First-principles data

With PBEsol+DMFT, we obtain for Co2Ga2Sn [P-3m1, #164] a maximum long-time d-shell magnetic moment in the paramagnetic phase of 0.179 μ_B, a highest instantaneous on-site magnetic moment of the d electrons of 1.359 μ_B and a quasiparticle mass enhancement 1/Z of 1.378. With PBEsol, we obtain for ordered Ag2GeS2Te0.5Se0.5 [Cm, #8] a conduction-band effective mass of 0.07 m₀. Calculations on Hf2PtNi3Al2 [P3m1, #156] with MACE-MPA-0 (machine-learned potential) yield an incompressibility of 172 GPa. Calculations on Zr6GeSb2 [P-6, #174] with PET-MAD-S 1.6 (machine-learned potential) yield a ΔE relative to the P-62m ordered structure (50% unlike pairs) of 69.53 meV atom⁻¹.